Calculated properties

Compound	Symmetry	System	Theory	Result
FINa	I4/mmm, no. 139	-	HSE06	formation energy per atom -1.69 eV per atom
Cl2Sr2Te	P-3m1, no. 164	on the lattice of Ca2TeCl2	rev-vdW-DF2	effective mass of electrons 0.46 m₀